CaZrNi6Si4 in P6/mmm, No. 191 | MACE-MPA-0 (machine-learned potential) | formation energy: -0.62 eV atom⁻¹